DFT results

perovskite-type SrZrO<sub>3</sub> in which tin replaces 6 of the zirconium atoms in 8 formula units, one quasi-random cell, stress-free, space group P21/m, pseudocubic axes a ≤ b ≤ c / PBEsol on r2SCAN+rVV10 geometries (remark: not checked against measurements) / mean Born effective charge of Sr along a 2.54 e / mean Born effective charge of Sr along b 2.54 e / mean Born effective charge of Sr along c 2.48 e / mean Born effective charge of Sn along a 4.36 e / mean Born effective charge of Sn along b 4.37 e / mean Born effective charge of Sn along c 4.33 e